DFT results

Formula	Space group	Theory	Average volume per atom [Å3/atom]
Ir<sub>2</sub>ZnAl	Fm-3m	PBEsol	13
Ta2NbMo8	C2/m	r²SCAN	16
Rb<sub>2</sub>CuAuIBr<sub>5</sub>	Fmm2	PBEsol	31
Fr<sub>2</sub>HCl	R-3m	PBEsol	38